Calculated properties

Q: What does DFT (r2SCAN) give for Be2LiNa3S4 [Cm, monoclinic]?
A: The mean Na–neighbor distance (10 nearest neighbors) is 2.982 Å and the mean Li–neighbor distance (10 nearest neighbors) is 2.941 Å.